Calculated properties

Q: What does r2SCAN+rVV10 give for orthorhombic La4BiTe3 [Cmmm]?
A: The La–Bi nearest-neighbor distance is 3.25 angstrom and the La–Te nearest-neighbor distance is 3.25 angstrom.

Q: What does r2SCAN+rVV10 give for Ba2SnSbP [P21/m]?
A: The Sn–P nearest-neighbor distance is 2.53 angstrom, the Sn–Sb nearest-neighbor distance is 2.92 angstrom and the Ba–P nearest-neighbor distance is 3.03 angstrom.

Task: estimate the r2SCAN+rVV10 result for C12H10O12Pb3 [C2/c].
Answer: H–C nearest-neighbor distance 1.09 angstrom, C–O nearest-neighbor distance 1.26 angstrom and Pb–O nearest-neighbor distance 2.37 angstrom

Q: What does r²SCAN give for orthorhombic Ti3ZnC [Cmcm]?
A: The Ti–C nearest-neighbor distance is 2.10 angstrom and the Ti–Zn nearest-neighbor distance is 2.70 angstrom.

Q: What does r²SCAN give for orthorhombic La7Ru2Ag2 [Cmmm]?
A: The NN Ag–Ag separation is 2.70 angstrom and the La–Ru nearest-neighbor distance is 2.79 angstrom.

Task: estimate the r2SCAN+U result for monoclinic LuTiO3 [Cc].
Answer: Ti–O nearest-neighbor distance 1.93 angstrom and Lu–O nearest-neighbor distance 2.19 angstrom

Task: estimate the r²SCAN result for triclinic Ag3Zn3Ga [P-1].
Answer: Zn–Ga nearest-neighbor distance 2.51 angstrom, NN Zn–Zn separation 2.52 angstrom and Ag–Zn nearest-neighbor distance 2.65 angstrom

Task: estimate the r2SCAN+rVV10 result for RbMgBi [P4/nmm].
Answer: Mg–Bi nearest-neighbor distance 2.99 angstrom and Rb–Bi nearest-neighbor distance 3.75 angstrom

Q: What does r2SCAN+rVV10 give for monoclinic Tl4Te2Se5 [Cm]?
A: The Te–Se nearest-neighbor distance is 2.50 angstrom and the Tl–Se nearest-neighbor distance is 3.00 angstrom.

Task: estimate the r2SCAN+rVV10 result for Ca2ZnSb2 [Cmc21].
Answer: Zn–Sb nearest-neighbor distance 2.70 angstrom and Ca–Sb nearest-neighbor distance 3.10 angstrom

Task: estimate the r²SCAN result for orthorhombic TiCuGe [Pnma].
Answer: Cu–Ge nearest-neighbor distance 2.38 angstrom and Ti–Ge nearest-neighbor distance 2.65 angstrom

Q: What does r2SCAN+rVV10 give for rhombohedral K4HgAs2 [R-3m]?
A: The Hg–As nearest-neighbor distance is 2.48 angstrom and the K–As nearest-neighbor distance is 3.27 angstrom.

Task: estimate the r²SCAN result for Hf4Ti3 [P63/m].
Answer: NN Ti–Ti separation 2.92 angstrom, Hf–Ti nearest-neighbor distance 2.96 angstrom and NN Hf–Hf separation 3.05 angstrom

Task: estimate the r²SCAN result for La3Y2Au3 [Immm].
Answer: Y–Au nearest-neighbor distance 2.96 angstrom and La–Au nearest-neighbor distance 3.21 angstrom

Task: estimate the r²SCAN result for YRuPd2Ga4 [R-3m].
Answer: Pd–Ga nearest-neighbor distance 2.55 angstrom, Ru–Ga nearest-neighbor distance 2.58 angstrom and Y–Ga nearest-neighbor distance 3.00 angstrom

Task: estimate the r2SCAN+rVV10 result for orthorhombic BaHgGeS4 [Ama2].
Answer: Ge–S nearest-neighbor distance 2.18 angstrom, Hg–S nearest-neighbor distance 2.43 angstrom and Ba–S nearest-neighbor distance 3.20 angstrom

Q: What does r²SCAN give for tetragonal Ir2TiGa [I4/mmm]?
A: The Ir–Ga nearest-neighbor distance is 2.67 angstrom and the Ir–Ti nearest-neighbor distance is 2.67 angstrom.

Q: What does r²SCAN give for tetragonal Li2GdYF8 [I-4]?
A: The Li–F nearest-neighbor distance is 1.89 angstrom, the Y–F nearest-neighbor distance is 2.25 angstrom and the Gd–F nearest-neighbor distance is 2.29 angstrom.

Q: What does r²SCAN give for CeAuPb [P63/mmc]?
A: The Au–Pb nearest-neighbor distance is 2.80 angstrom and the Ce–Pb nearest-neighbor distance is 3.42 angstrom.

Q: What does r²SCAN give for orthorhombic YAgIn6 [Cmmm]?
A: The Ag–In nearest-neighbor distance is 2.85 angstrom, the NN In–In separation is 3.00 angstrom and the Y–In nearest-neighbor distance is 3.29 angstrom.

Task: estimate the r2SCAN+rVV10 result for RbKSbF5 [Cmcm].
Answer: Sb–F nearest-neighbor distance 1.97 angstrom, K–F nearest-neighbor distance 2.59 angstrom and Rb–F nearest-neighbor distance 2.89 angstrom

Task: estimate the r²SCAN result for tetragonal LaRuGa [P4/nmm].
Answer: Ru–Ga nearest-neighbor distance 2.56 angstrom and La–Ru nearest-neighbor distance 2.99 angstrom

Task: estimate the r²SCAN result for Y6Cu2Ag [Immm].
Answer: NN Cu–Cu separation 2.37 angstrom, Y–Cu nearest-neighbor distance 2.79 angstrom and Y–Ag nearest-neighbor distance 3.05 angstrom

Task: estimate the r2SCAN+rVV10 result for orthorhombic Li3AgBr4 [Pmn21].
Answer: Li–Br nearest-neighbor distance 2.50 angstrom and Ag–Br nearest-neighbor distance 2.69 angstrom